Simulation summary

Na3Sr3As2Sb in P-62m, #189 by hybrid DFT (HSE06) => calculated band gap 1.40 eV
SrCaAu2Ga2(11-20) in P-3m1, #164, film thickness 4.6 Å by DFT (PBEsol) (remark: doubtful) => density of states within about 0.2 eV of the Fermi level 0.664 states/eV per atom
YAuSi in P31m, Li substituting for Au, 1 in 9 by r²SCAN+SOC => substitution energy 0.26 eV
Mo2S2SeTe in C2/m, #12, isolated sheet, layer count 3 by DFT-LDA (remark: doubtful) => ionization potential 4.76 eV
Ba4N2FBr in R-3m, #166 by PBEsol+D3(BJ) => calculated widest gap near the Fermi level 0.989 eV, calculated gap between filled and empty levels 0.989 eV
Nb2Pd in Fmmm, #69, W_Nb center, 1/18 substitution by r²SCAN+SOC (remark: doubtful: it includes the strain energy of another functional's geometry) => substitution energy 0.44 eV
Sr4SbBr5 in C2/m, #12, v_Sr^{0} center (next to 4 Br and 2 Sb), 30-atom cell, μi = μi(pure element) by DFT (r2SCAN) => formation energy 4.17 eV
Ca4CdHg3Ge4 in I-42m, #121 by SG4 => volume 23.3 Å³ per atom
Mg2BeCdS4 in R3m, #160, Mn_Cd center (site 1 of 2), 1/6 substitution by SevenNet-0+D3(BJ) (machine-learned potential) => substitution energy -0.37 eV
VSiSb(100) in P4/nmm, #129, film thickness 5.3 Å by r²SCAN+rVV10 => spin polarisation near the Fermi level -64.48 %, largest spin moment on one atom 1.893 μB
Rb2MnHgCl6(11-20) in R-3, #148, film thickness 10.9 Å by DFT (r2SCAN) (remark: not the ground state) => largest spin moment on one atom 4.457 μB
BaSi2, (010)-oriented slab, roughly 8 Å in thickness, outermost Ba sites occupied by Ca by DFT (r2SCAN) => work function 3.67 eV
MnFeS3(110) in P21/m, #11, film thickness 11.2 Å by MACE-MPA-0 (machine-learned potential) => surface energy 0.84 J/m²
Ag2TeSe4 in Pbam by DFT (PBEsol) => density of states within about 0.4 eV of the Fermi level 0.416 states/eV per atom
Cu2TlAlS4 in I-4 by DFT (r2SCAN) => elastic constant C33 97.06 GPa, elastic constant C44 39.99 GPa, Poisson's ratio (Hill average) 0.329, longitudinal speed of sound in a polycrystal 4.738 km/s, transverse speed of sound in a polycrystal 2.394 km/s, elastic Debye temperature 293.4 K
Sc2C3N6 in C2/m, #12 by DFT (r2SCAN) => bulk modulus 126 GPa
YAu2In in P63/mmc, #194 by DFT (PBEsol) => formation energy -0.73 eV per atom
GaAl3Sb2As2 in Amm2 by DFT (r2SCAN) => volume 26.0 Å³ per atom
CrCo7 in Fm-3m, #225 by DFT (r2SCAN) => lattice constant a 7.080 Å
Ta3O7F(010) in Cmmm, #65, film thickness 10.7 Å by hybrid DFT (HSE06) => ionization potential 6.54 eV
Ag3PTe4(100) in Pmn21, #31, film thickness 8.7 Å by HISS => ionization potential 5.02 eV
ordered Mg0.5Cd0.5O(010) in Pmmn, #59, film thickness 6.7 Å by MS0 => ionization potential 5.02 eV
CoPdNi5 in R3m, #160 by PET-OMat-S (machine-learned potential) => elastic constant C44 72.51 GPa, Poisson's ratio (Hill average) 0.309, longitudinal speed of sound in a polycrystal 5.746 km/s, transverse speed of sound in a polycrystal 3.022 km/s, elastic Debye temperature 445.0 K
PtSTe in Pm, #6, Sb_Te center (site 1 of 4), 1/8 substitution by rVV10 => substitution energy -0.10 eV